MACE-MPA-0 (machine-learned potential) gives CrNi2Pd in P4/mmm a frequency of the lowest Γ-point optical mode (negative values denote imaginary frequencies) of 146.4 1/cm. DFT-PBEsol gives Sc2Ru3Ir in R-3m (on the lattice of Sc2Fe3Ir) a frequency of the lowest Γ-point optical mode (negative values denote imaginary frequencies) of 72.18 1/cm. PET-OMat-S+D3(BJ) (machine-learned potential) predicts that MgSnO2 in No. 107 ((100) plane strained biaxially by +1%, remaining dimensions unchanged) has a frequency of the lowest Γ-point optical mode (negative values denote imaginary frequencies) of 199.9 1/cm. MEAM (force field) predicts that CuPt4 in No. 87 (biaxial ε_∥ = -0.8%, (001) plane) has a frequency of the lowest Γ-point optical mode (negative values denote imaginary frequencies) of 104.8 1/cm. DFT-r2SCAN predicts that NaLiAl2Te4 in No. 82 has a frequency of the lowest Γ-point optical mode (negative values denote imaginary frequencies) of 44.99 1/cm. PET-MAD-S 1.6 (machine-learned potential) predicts that In2AlGaN3Sb in No. 8 (at the lattice parameters of In2AlGaN3As) has a frequency of the lowest Γ-point optical mode (negative values denote imaginary frequencies) of 53.17 1/cm. DFT-r2SCAN gives CuGa3P2Te2 in No. 115 (at the lattice parameters of CuIn3P2Te2) a frequency of the lowest Γ-point optical mode (negative values denote imaginary frequencies) of 55.16 1/cm. DFT-PBEsol predicts that Zn2Ge2P3As in No. 5 has a frequency of the lowest Γ-point optical mode (negative values denote imaginary frequencies) of 83.99 1/cm.